Calculated properties

Formula & Symmetry & Case & Method & Remark & Result \\
\hline
lanthanum trialuminide (LaAl3) & P6_3/mmc & N_{i} & DFT (r2SCAN) & - & binding energy of one added N atom 1.61 eV; volume that one added N atom takes up 3.2 Å³; change of the cell's net moment with one N atom added 0.00 μB \\
LaMgPd2Al & P4/nmm & N_{i} & DFT (r2SCAN) & - & binding energy of one added N atom 1.10 eV; volume that one added N atom takes up 2.2 Å³; change of the cell's net moment with one N atom added 0.00 μB \\
Pr4Th3Ni3 & P6_3mc & N_{i} & DFT (r2SCAN) & in a cell of 20 atoms & binding energy of one added N atom 2.94 eV; volume that one added N atom takes up 3.6 Å³ \\
LaTh3Al8 & P6/mmm & N_{i} & DFT (r2SCAN) & - & binding energy of one added N atom 1.49 eV; volume that one added N atom takes up -1.9 Å³; change of the cell's net moment with one N atom added 0.00 μB \\